Simulation summary

Calculations on orthorhombic Rb<sub>2</sub>Pd<sub>3</sub>S<sub>4</sub> (Fmmm, no. 69) with QSGW with the vertex yield an E<sub>g</sub> (QSGW with vertex corrections) of 2.43 eV and an E<sub>g</sub>^dir (QSGW + vertex) of 2.55 eV.